Calculated properties

Crystal & Symmetry & System & Functional & Remark & Result \\
\hline
YPt3P & Pm & P-site As, 1 out of 6 & DFT (r2SCAN) & - & a-axis lattice constant 3.984 Å; b 3.986 Å; lattice parameter c 5.513 Å; mean distance between the dopant and its 5 nearest neighbours 2.429 Å; change in average atomic volume 0.926 % \\
Ca2ZnGa4Al3 & P-4m2 & Sn substituting for Zn, 1 in 4 & DFT (PBEsol) & - & electronic density of states near the Fermi level (within about 0.4 eV) 0.228 states/eV per atom \\
ordered Sn0.375Si0.625 & P-4m2 & neutral Si-site vacancy (next to 4 Si), 32-atom host supercell, Sn-rich regime & hybrid DFT (HSE06) & doubtful: it includes the strain energy of another functional's geometry & defect formation enthalpy ΔHf 3.99 eV \\
CaVGe3 & P6_3/mmc & - & DFT (PBEsol) & - & calculated VBM–CBM gap 0.00 eV \\
Ta2VW3 & P4/mmm & - & PET-OMat-S (machine-learned potential) & - & min. optical phonon freq. at Γ (imag. as negative) 63.93 cm^-1 \\
(11-20)-oriented Ca2AsI surface & R-3m & slab thickness = 10.8 Å & r2SCAN+rVV10 & - & E_surf 0.86 J/m² \\
Mn5BeTe6 & Cm & - & hybrid DFT (HSE06) & not the ground state & average distance between Be and its 4 nearest neighbours 2.487 Å; average distance between Mn and its 4 nearest neighbours 2.771 Å \\
(010)-oriented Ti5Nb surface & Amm2 & slab thickness = 6.5 Å & r2SCAN+D3(BJ)-ATM & - & work function φ 3.33 eV \\
ordered Sr1.5Ca1.5Sn5 & C2 & - & DFT (r2SCAN) & - & polycrystalline shear wave velocity 1.938 km s⁻¹; elastic-constant Debye temperature TD 206.1 K \\
NiAs-type TiSe & - & Ti-site Mo, 1 out of 18 & TM & doubtful: it includes the strain energy of another functional's geometry & substitution energy 2.12 eV \\
FeGeO3 clinopyroxene & - & - & DFT (r2SCAN) & - & shortest nearest-neighbor distance 1.726 Å \\
(010)-oriented W2Si surface & Fddd & slab thickness = 6.3 Å & HISS & - & calculated VBM–CBM gap 0.00 eV \\
VW3Cr4 & P4/mmm & - & hybrid DFT (HSE06) & - & calculated VBM–CBM gap 0.00 eV \\
(10-10)-oriented ordered Mg0.5Zn0.5S0.5Se0.5 surface & P6_3mc & slab thickness = 10.4 Å & AM05 & doubtful: it includes the strain energy of another functional's geometry & E_surf 0.56 J/m² \\
CaScPt2Ga2 & P-3m1 & - & DFT (PBEsol) & - & average volume per atom 18.8 Å3/atom \\
Sc2Co2Si & C2/c & - & HSE12s & - & calculated VBM–CBM gap 0.00 eV \\
HfSe3 & P2_1/m & Se-site Co (site 1 of 3), 1 out of 24 & BEEF-vdW & doubtful: it includes the strain energy of another functional's geometry & substitution energy 1.70 eV \\
BaPd3Ga4 & P4/mmm & neutral Ba vacancy, 32-atom cell, from the pure elements & r2SCAN+SOC & doubtful: it includes the strain energy of another functional's geometry & defect formation enthalpy ΔHf 3.71 eV \\
GeSi3C3Sn & Amm2 & - & PET-OMat-S (machine-learned potential) & without LO-TO splitting & highest-frequency Γ mode without LO–TO splitting 755 cm^-1 \\
Zn3S2Te & P63mc & - & DFT (PBEsol) & - & elastic constant C33 126.1 GPa; elastic constant C44 24.48 GPa; Poisson's ratio from the Hill-averaged bulk and shear moduli 0.302; longitudinal sound velocity vl (polycrystalline) 4.622 km s⁻¹; polycrystalline shear wave velocity 2.460 km s⁻¹; elastic-constant Debye temperature TD 292.3 K \\
Y2CS & R-3m & - & DFT (r2SCAN) & - & a-axis lattice constant 3.720 Å; lattice parameter c 19.07 Å \\
(010)-oriented AuGaSe2 surface & Pna2_1 & slab thickness = 8.5 Å & hybrid DFT (HSE06) & - & calculated VBM–CBM gap 2.91 eV \\
ordered BaGa0.5Al0.5 & R3m & Ga-site Cd, 1 out of 7 & rev-vdW-DF2 & doubtful: it includes the strain energy of another functional's geometry & substitution energy 0.75 eV \\
Mg2Hf2Ti & I4/mmm & neutral Hf-site vacancy, pure-element reservoirs, 25-atom supercell & hybrid DFT (HSE06) & doubtful: it includes the strain energy of another functional's geometry & defect formation enthalpy ΔHf 2.04 eV \\
CoCu2 & P2/m & - & SevenNet-0 (machine-learned potential) & without LO-TO splitting & highest-frequency Γ mode without LO–TO splitting 241 cm^-1 \\
HfPdSn & P6_3mc & neutral interstitial H, pure-element reservoirs, 36-atom supercell & r2SCAN+SOC & doubtful: it includes the strain energy of another functional's geometry & defect formation enthalpy ΔHf 0.81 eV \\
ScBiSe3 & P21/m & - & BEEF-vdW & doubtful: it includes the strain energy of another functional's geometry & ΔHf -1.02 eV per atom \\
(110)-oriented ordered SnAs0.8P0.2 surface & I4/mmm & slab thickness = 11.3 Å & DFT (LDA) & - & calculated VBM–CBM gap 0.00 eV \\
Ca3Pd2In3Ge & P31m & neutral In-on-Ca antisite, 27-atom cell, from the pure elements & hybrid DFT (HSE06) & doubtful: it includes the strain energy of another functional's geometry & defect formation enthalpy ΔHf 0.98 eV \\
Li3VO4 & P2/c & - & DFT (LDA) & - & hole conductivity effective mass (directional harmonic mean) 1.370 m_0 \\
YSc2Al3N6 & P-3m1 & - & DFT (PBEsol) & - & a-axis lattice constant 3.069 Å; lattice parameter c 15.07 Å \\
(11-20)-oriented MgNi4P2 surface & R-3m & slab thickness = 9.4 Å & DFT (r2SCAN) & - & E_surf 1.53 J/m² \\